{"compound": "Pb3Ge2Si", "space_group": "P3m1", "method": "MS2", "density of states within about 0.2 eV of the Fermi energy [states/eV per atom]": 0.141}
{"compound": "InGaNAs", "space_group": "Pmm2", "method": "PBE+D3(BJ)", "density of states within about 0.2 eV of the Fermi energy [states/eV per atom]": 0.216, "⟨v_F⟩ [10⁵ m/s]": 4.561}